formula & space group & theory & spectral width of the hyperbolic regime [eV] & ⟨ε_2^inter⟩ (800–2500 nm) \\
\hline
ScTe & P-6m2 & r2SCAN+rVV10 & 0.00 & 8.0 \\
Zn₁₂Cu₅Sc₂ & R3̄m & r²SCAN & 0.00 & 60 \\
RhCaGe₃ & I4mm & r²SCAN & 0.00 & 47 \\
BiMg₃Y₄ & R3̄m & r²SCAN & 0.00 & 31 \\
PtY₄PS₂ & P2/m & r²SCAN & 0.00 & 19 \\
BiSnIn₂Au₄ & Fmmm & r²SCAN & 0.00 & 34 \\
Al₅Pd₃Mg₂ & Cmc2₁ & r²SCAN & 0.00 & 52 \\
Ga₂Rh₃La₂ & Cmcm & r²SCAN & 0.00 & 39 \\
ordered Mg₀.₇₅Zn₀.₂₅Rh & R3̄m & r²SCAN & 0.00 & 19 \\
RhCu5Al6 & Cmmm & r²SCAN & 0.00 & 40 \\
Zn₃Y₂Ge & Pmm2 & r²SCAN & 0.00 & 29 \\
Ag3Ga5 & Pmm2 & r²SCAN & 0.00 & 84 \\
YPt2In & P63/mmc & r²SCAN & 0.00 & 36 \\
TaHgS₂ & R3̄m & r2SCAN+rVV10 & 0.03 & 8.1 \\
PdRhCa & Imma & r²SCAN & 0.00 & 45 \\
HfTiAs & I4/mmm & r²SCAN & 0.00 & 30 \\